Computed values

| Crystal | Symmetry | System | Theory | Remark | Result |
|---|---|---|---|---|---|
| beta-NaFeO2-type ZnGeN2 | - | N_Zn center | DD-RSH-CAM | - | charge-state transition level (3+/2+) referenced to the VBM 0.60 eV; charge-state transition level (3+/2+) under the CBM 3.16 eV; charge-state transition level (2+/+) referenced to the VBM 1.16 eV; charge-state transition level (2+/+) under the CBM 2.60 eV |
| GaZnAsS | R3m | Vac_S center | DFT-HSE06 | further charges may be stable | charge-state transition level (2+/0) referenced to the VBM 0.51 eV; charge-state transition level (2+/0) under the CBM 1.41 eV; charge-state transition level (0/2-) referenced to the VBM 1.67 eV; charge-state transition level (0/2-) under the CBM 0.25 eV |